Simulation summary

formula	symmetry	method	result
antiperovskite Sr3NSb	-	PBEsol	lowest q = 0 optical phonon frequency ν_opt (minus sign if imaginary) 74.26 cm^-1; lattice thermal conductivity at 300 K, averaged over x, y and z 2.461 W/m-K; Tr(κL)/3 at 300 K with zero isotopic mass variance 2.467 W/m-K
Al1 As2 Ga2 P1	I-4m2	PET-OMat-S (machine-learned potential)	lowest q = 0 optical phonon frequency ν_opt (minus sign if imaginary) 78.76 cm^-1; lattice thermal conductivity at 300 K, averaged over x, y and z 33.69 W/m-K; lattice thermal conductivity perpendicular to the c axis at 300 K 37.94 W/m-K; Tr(κL)/3 at 300 K with zero isotopic mass variance 34.37 W/m-K